First-principles data

1. cryolite-type Na$_3$NiF$_6$, oxygen on the fluorine site (site 2 of 3), 1 out of 24: DFT-PBEsol (remark: doubtful: the moment doesn't fit the electron count, so bands are partly filled on this k-mesh) density of states within about 0.4 eV of the Fermi level 0.262 states/eV per atom, spin polarisation near the Fermi level 41.76 %, net spin moment of the cell 4.76 μB, largest spin moment on one atom 1.046 μB